At the rMS-RPBEl level, HfCrSi2C4 (space group P3m1) shows a magnetic moment of 0.2 μ_B/atom.
At the HSE06 level, manganese aluminum (space group Cmcm, #63) shows a magnetic moment of 1.8 μ_B/atom.
According to LDA+U, InVSbF₆ (space group P3, #143) (+2% biaxial strain in the (0001) plane) has a magnetic moment of 0.3 μ_B/atom.
At the TASK level, FeAuI₄ (space group I-4, #82) (remark: not the ground state) shows a magnetic moment of 0.8 μ_B/atom.